{"formula": "CsHf2N3", "sg": "P63/mmc", "xc": "r2SCAN+rVV10", "net spin moment [μB per atom]": 0.00}
{"formula": "RbNaO", "sg": "P4/nmm", "xc": "r2SCAN+rVV10", "net spin moment [μB per atom]": 0.00}
{"formula": "BaSc4Au3Sb", "sg": "P4/nmm", "xc": "r2SCAN", "net spin moment [μB per atom]": 0.00}
{"formula": "KAgBr3", "sg": "R-3c", "xc": "r2SCAN+rVV10", "net spin moment [μB per atom]": 0.00}